DFT results

Crystal & System & Functional & Length of the new Zn-N bond in the product [Å] \\
\hline
TiN(111) with a full monolayer of NH in the next-layer N positions & reaction N-H* + ZnEt2 → N-ZnEt* + C2H6 (first ligand exchange), surface cell area 0.93 nm² & r2SCAN+rVV10 & 1.93 \\